With DFT (r2SCAN), we obtain for AgNi4Lu (space group F-43m) a net magnetic moment of 0.23 μB per atom.

With DFT (r2SCAN), we obtain for MnBa2O3 (space group Pnma) a net magnetic moment of 0.00 μB per atom.